Simulation summary

PBE predicts that the (11-20) surface of Cd2SeTe (P3m1) (6.8 Å film) has an E_vac − E_CBM of 3.97 eV.
r2SCAN predicts that GaAlPAs (#25) has a theoretical width of the largest electronic gap close to E_F of 1.538 eV and a theoretical ε(lowest unoccupied) − ε(highest occupied) of 1.538 eV.
HSEsol gives matlockite-type BaFCl (P4/nmm) a theoretical width of the largest electronic gap close to E_F of 6.721 eV and a theoretical ε(lowest unoccupied) − ε(highest occupied) of 6.721 eV.
PBEsol predicts that iridium platinum nickel silicide (IrPtNi2Si4) (#6) has a near-Fermi-level density of states (DOS, window half-width ≈ 0.4 eV) of 0.262 states/eV per atom.
r2SCAN gives a (010) slab of TiMoCo intermetallic (#46) (5.8 Å slab) a near-Fermi-level density of states (DOS, window half-width ≈ 0.2 eV) of 1.362 states/eV per atom.
PBE gives an orthorhombic copper germanium selenide(010) slab (11.9 Å slab) a mean nearest-neighbour distance of 2.374 Å, a height difference between the highest and lowest nuclei in the film of 10.06 Å and a closest atom–atom distance of 2.351 Å.
LDA gives Ba2CaPbZr4O12 (#139) an enthalpy of formation of -3.41 eV per atom.
r2SCAN predicts that a (001) slab of cadmium dichloride (CdCl2) (#58) (9.7 Å slab) has an E_vac − E_CBM of 4.60 eV.